Calculated properties

With ωB97M-V//ωB97X-D3(BJ), we obtain for loss of F⁻ from gaseous FeF2⁻ to give FeF (remark: not checked against measurements; a ground state's spin is unsure) a dissociation energy at 0 K of 3.97 eV. Calculations on the gas-phase dissociation Se(iPr)⁻ → Se⁻ + iPr with ωB97M-V//ωB97X-D3(BJ) (remark: not checked against measurements) yield a dissociation energy at 0 K of 2.36 eV. Calculations on the gas-phase dissociation GaCl2(NEt2)⁺ → GaCl2 + NEt2⁺ (rearranged) with ωB97M-V//ωB97X-D3(BJ) (remark: not checked against measurements) yield a dissociation energy at 0 K of 0.12 eV. With ωB97M-V//ωB97X-D3(BJ), we obtain for the gas-phase dissociation tfac⁻ → CH3C(O)CHCO⁻ + CF3 (parent molecule: the neutral radical of the trifluoroacetylacetonato ligand) (remark: not checked against measurements) a dissociation energy at 0 K of 3.97 eV. Calculations on rearranged CuClBr⁺ → CuBr⁺ + Cl (gas phase) with ωB97M-V//ωB97X-D3(BJ) (remark: not checked against measurements; the double hybrid and the other functionals disagree) yield a dissociation energy at 0 K of 1.99 eV. Calculations on the gas-phase dissociation GeMeCl⁻ → GeMe⁻ + Cl with ωB97M-V//ωB97X-D3(BJ) (remark: not checked against measurements) yield a dissociation energy at 0 K of 4.43 eV. Calculations on the breakup of the free negative ion TiF2(OH)⁻ into TiF(OH)⁻ and F fragments with ωB97M-V//ωB97X-D3(BJ) (remark: not checked against measurements) yield a dissociation energy at 0 K of 6.26 eV. With ωB97M-V//ωB97X-D3(BJ), we obtain for the gas-phase dissociation MnBr(CO)⁺ → Mn(CO) + Br⁺ (remark: not checked against measurements; a ligand is only loosely held, with no true bond) a dissociation energy at 0 K of 7.88 eV. With ωB97M-V//ωB97X-D3(BJ), we obtain for the gas-phase dissociation MgH(NEtMe)⁻ → Mg(NEtMe)⁻ + H (remark: not checked against measurements) a dissociation energy at 0 K of 2.00 eV. With ωB97M-V//ωB97X-D3(BJ), we obtain for the dissociation of W(CO)5(N2)⁺ into W(CO)4(N2) and CO⁺ in the gas phase (remark: not checked against measurements; far from the other functionals) a dissociation energy at 0 K of 8.25 eV. With ωB97M-V//ωB97X-D3(BJ), we obtain for the gas-phase dissociation HCOF⁺ → FCO + H⁺ (remark: not checked against measurements) a dissociation energy at 0 K of 5.56 eV. Calculations on the gas-phase dissociation SiCl2(OtBu)⁻ → SiCl(OtBu) + Cl⁻ with ωB97M-V//ωB97X-D3(BJ) (remark: not checked against measurements) yield a dissociation energy at 0 K of 1.59 eV. Calculations on the unimolecular decomposition of the free GaH2 cation to H + GaH⁺ with ωB97M-V//ωB97X-D3(BJ) (remark: not checked against measurements) yield a dissociation energy at 0 K of 3.11 eV. With ωB97M-V//ωB97X-D3(BJ), we obtain for the gas-phase dissociation Ti(vinyl)(OMe)3⁺ → Ti(vinyl)(OMe)2 + OCH3⁺ (rearranged) (remark: not checked against measurements) a dissociation energy at 0 K of 3.18 eV. With ωB97M-V//ωB97X-D3(BJ), we obtain for the gas-phase dissociation ScHCl2⁺ (rearranged) → ScHCl⁺ + Cl (remark: not checked against measurements) a dissociation energy at 0 K of 2.99 eV. Calculations on the gas-phase dissociation BCl3(NMe3)⁺ (in loosely held pieces) → BCl2(NMe3)⁺ + Cl with ωB97M-V//ωB97X-D3(BJ) (remark: not checked against measurements) yield a dissociation energy at 0 K of 1.29 eV. With ωB97M-V//ωB97X-D3(BJ), we obtain for the gas-phase dissociation Nb(NtBu)Cl⁺ → Nb(NtBu) + Cl⁺ (remark: not checked against measurements) a dissociation energy at 0 K of 10.96 eV. With ωB97M-V//ωB97X-D3(BJ), we obtain for the gas-phase dissociation AlMe2(tBu)⁻ → AlMe(tBu)⁻ + CH3 (remark: not checked against measurements; the ion is at best metastable) a dissociation energy at 0 K of 2.51 eV. With ωB97M-V//ωB97X-D3(BJ), we obtain for the gas-phase dissociation BuPO3H2⁺ (rearranged) → CH3CHCH2CH2P(O)(OH)2 + H⁺ (parent molecule: butylphosphonic acid) (remark: not checked against measurements) a dissociation energy at 0 K of 9.09 eV. Calculations on the gas-phase dissociation SiMe2(OiPr)⁻ → SiMe2 + OiPr⁻ with ωB97M-V//ωB97X-D3(BJ) (remark: not checked against measurements) yield a dissociation energy at 0 K of 3.02 eV. Calculations on the gas-phase dissociation Mo(NMe2)⁺ → Mo⁺ + NMe2 with ωB97M-V//ωB97X-D3(BJ) (remark: not checked against measurements) yield a dissociation energy at 0 K of 2.96 eV. Calculations on the gas-phase dissociation InMe3(C2H4)⁻ → InMe3⁻ + C2H4 with ωB97M-V//ωB97X-D3(BJ) (remark: not checked against measurements) yield a dissociation energy at 0 K of 0.39 eV. Calculations on the breakup of the free negative ion SiHBrI⁻ into SiHI⁻ and Br fragments with ωB97M-V//ωB97X-D3(BJ) (remark: not checked against measurements) yield a dissociation energy at 0 K of 3.84 eV. With ωB97M-V//ωB97X-D3(BJ), we obtain for the gas-phase dissociation HOF⁺ → OH + F⁺ (remark: not checked against measurements) a dissociation energy at 0 K of 6.95 eV. With ωB97M-V//ωB97X-D3(BJ), we obtain for the gas-phase dissociation Ta(vinyl)Cl4⁺ (rearranged) → Ta(vinyl)Cl3 + Cl⁺ (remark: not checked against measurements) a dissociation energy at 0 K of 7.84 eV. With ωB97M-V//ωB97X-D3(BJ), we obtain for the gas-phase dissociation AlMe(OH)⁺ → AlMe⁺ + OH (remark: not checked against measurements) a dissociation energy at 0 K of 5.11 eV. With ωB97M-V//ωB97X-D3(BJ), we obtain for the gas-phase dissociation SnH2Br2⁺ → SnHBr2⁺ + H (remark: not checked against measurements) a dissociation energy at 0 K of 1.02 eV. With ωB97M-V//ωB97X-D3(BJ), we obtain for the gas-phase dissociation Se(OMe)⁻ → Se⁻ + OCH3 (remark: not checked against measurements) a dissociation energy at 0 K of 2.16 eV. With ωB97M-V//ωB97X-D3(BJ), we obtain for the gas-phase dissociation P(tBu)Cl2⁻ → P(tBu)Cl⁻ + Cl (remark: not checked against measurements) a dissociation energy at 0 K of 2.97 eV. With ωB97M-V//ωB97X-D3(BJ), we obtain for the gas-phase dissociation GaH2Et⁻ → GaH2⁻ + C2H5 (remark: not checked against measurements) a dissociation energy at 0 K of 1.91 eV. Calculations on the breakup of the free negative ion IrHF3⁻ into IrF3⁻ and H fragments with ωB97M-V//ωB97X-D3(BJ) (remark: not checked against measurements; a ground state's spin is unsure) yield a dissociation energy at 0 K of 3.29 eV. Calculations on the fragmentation pathway [TiF(OH)2]⁺ → Ti(OH)2 + [F]⁺ (gas phase) with ωB97M-V//ωB97X-D3(BJ) (remark: not checked against measurements) yield a dissociation energy at 0 K of 15.71 eV.